Computed values

When a silver-on-ruthenium substitution (Ag_Ru) (next to 6 Sc and 2 Sn) in Sc2Ru3Sn [#164] (1 in 18) is calculated with r2SCAN meta-GGA (remark: doubtful), the substitution energy is 0.36 eV.
We ran SG4 on Sn substituting for Si (next to 2 Co, 2 Ni and 6 Si) in RuCo2Ni2Si10 [I4/mmm] (5% Sn) (remark: doubtful: the cells may differ in a second way, such as a distortion that only some of them made, so their differences needn't come from the stated change) and found that its N(E) within ~0.4 eV of EF is 0.301 states/eV per atom.
We ran DFT (PBEsol) on Cr5Te4Se4 [C2/m] and found that its N(E) within ~0.4 eV of EF is 0.442 states/eV per atom, its spin polarization P close to the Fermi level is 72.33 % and its highest spin magnetic moment among all atomic sites is 2.867 μ_B.
We ran DFT (PBEsol) on the (1 1 0) face of InSn3Se4 [#123] (5.9 Å film) and found that its N(E) within ~0.2 eV of EF is 0.160 states/eV per atom.
When Zn4STe2Se [#6] is calculated with HSE06 hybrid DFT (remark: doubtful: it includes the strain energy of another functional's geometry), the excess enthalpy over a mechanical mixture of R3m Zn4STe3 and R3m Zn4SSe3 is 9.979 meV per atom.
We ran rev-vdW-DF2 on the (0 0 1) face of MgHf5Ir6 [#71] (19.6 Å film) (remark: doubtful: it includes the strain energy of another functional's geometry) and found that its surface formation energy is 2.33 J m⁻².
We ran HSE06 hybrid DFT on CsCu3O2 [P-3m1] and found that its computed largest energy gap near the Fermi level is 2.886 eV and its computed E_LUMO − E_HOMO is 2.886 eV.
When the (0 1 0) face of Ga3NP2 [#44] (10.9 Å film) is calculated with DFT-LDA (remark: doubtful: it includes the strain energy of another functional's geometry), the surface formation energy is 1.02 J m⁻².
We ran r2SCAN meta-GGA on the (11-20) face of HgZn4S3Te2 [#160] (8.1 Å film) and found that its computed min. direct gap is 1.835 eV.
When SrLaCu2Ga12 [#139] is calculated with BEEF-vdW (remark: doubtful: it includes the strain energy of another functional's geometry), the excess enthalpy over a mechanical mixture of P4/mmm SrCuGa6 and P4/mmm LaCuGa6 is 2.284 meV per atom.
When Li substituting for Cu in MgCu2SbS4 [I-42m] (1 in 8) is calculated with r2SCAN meta-GGA, the N(E) within ~0.4 eV of EF is 0.308 states/eV per atom.
We ran SevenNet-l3i5 (machine-learned potential) on Ca5LaAg4Ga2 [#123] (middle pair) and found that its pair interaction energy (negative = attractive) is -0.028 eV.
We ran HSE06 hybrid DFT on PbCdSeTe [#160] and found that its computed largest energy gap near the Fermi level is 1.963 eV and its computed E_LUMO − E_HOMO is 1.963 eV.
When the (0 0 1) face of LiPF6 (lithium hexafluorophosphate) [#225] (14.6 Å film) is calculated with optB88-vdW, the valence band maximum below the vacuum level is 10.12 eV.
When the (0 1 0) face of Pd5NiGeSi2 [#38] (22.5 Å film) is calculated with HSE06 hybrid DFT, the computed energy gap is 0.00 eV.
We ran r2SCAN meta-GGA on the (1 0 0) face of HfAsP [#129] (10.7 Å film) (remark: doubtful) and found that its N(E) within ~0.2 eV of EF is 0.377 states/eV per atom.
We ran PET-OMat-S (machine-learned potential) on Ge substituting for Al (site 2 of 4) in In3GaAl4P8 [P3m1] (1 in 12) and found that its substitution energy is 1.57 eV.
When the (1 0 0) face of CaCuAl [#62] (3.5 Å film) is calculated with DFT (PBEsol), the E_vac − EF is 3.14 eV.
When a boron-on-platinum substitution (B_Pt) in PtS (platinum monosulfide) [#131] (1 in 16) is calculated with mBEEF, the net spin magnetic moment per cell is 1 μ_B and the highest spin magnetic moment among all atomic sites is 0.315 μ_B.
We ran r2SCAN+D3(BJ) on Al4Se3S3 [#8] and found that its average distance between S and its 3 nearest neighbours is 2.372 Å and its average distance between Se and its 3 nearest neighbours is 2.460 Å.
When an indium-on-aluminum substitution (In_Al) in ZrRhAl2 [#123] (1 in 16) is calculated with DFT (PBEsol), the N(E) within ~0.4 eV of EF is 0.568 states/eV per atom.
We ran DFT (PBEsol) on a hafnium-on-copper substitution (Hf_Cu) in L21 TiCu2Al (1 in 16) and found that its N(E) within ~0.4 eV of EF is 0.549 states/eV per atom.
We ran HSE06 hybrid DFT on an aluminum-on-carbon substitution (Al_C) (next to 2 Ge and 2 Sn) in SnGe5C2 [#8] (1 in 8) and found that its N(E) within ~0.4 eV of EF is 0.126 states/eV per atom.
We ran r2SCAN meta-GGA on YRhAu2 [#139] and found that its N(E) within ~0.4 eV of EF is 0.388 states/eV per atom.
We ran HSEsol on Hf6AlInP2 [Amm2] and found that its N(E) within ~0.4 eV of EF is 0.485 states/eV per atom and its excess enthalpy over a mechanical mixture of Cmcm Hf3AlP and Cmcm Hf3InP is -3.558 meV per atom.
When rock-salt niobium monocarbide is calculated with PBEsol+DMFT, the largest lasting magnetic moment of any d shell in the paramagnetic regime is 0.021 μ_B and the largest equal-time local magnetic moment of any d shell is 1.655 μ_B.
When the (100) surface of CrRu3 [Imm2] (5.3 Å film) is calculated with PET-OMat-S (machine-learned potential), the surface formation energy is 2.93 J m⁻².
We ran r2SCAN+D3(BJ)-ATM on NbMoS2Se2 [#8] and found that its N(E) within ~0.2 eV of EF is 0.511 states/eV per atom.
We ran HSE06 hybrid DFT on Be2SnSiSb3As [#1] and found that its E_form is -0.05 eV atom⁻¹.
When Y5Al3C4 [#127] is calculated with BLYP, the N(E) within ~0.4 eV of EF is 0.329 states/eV per atom.
When a (111) thin film of TiRh3 (about 13 Å thick, with Ir for the outermost Rh) is calculated with DFT (PBEsol), the mean nearest-neighbour (NN) spacing is 2.626 Å, the thickness between the outermost atoms is 10.88 Å and the substituent–host nearest-neighbor distance in the film is 2.608 Å.
We ran DFT-LDA on the (11-20) face of MgZn3S3Se [#156] (3.9 Å film) and found that its EA is 3.40 eV.